Calculated properties

r2SCAN predicts that hexagonal Re1 Si4 Ti1 [P6$_{2}$22] has a magnetic moment per atom of 0.00 μ_B/atom. r2SCAN gives TlRuF6 [R-3] a magnetic moment per atom of 0.00 μ_B/atom.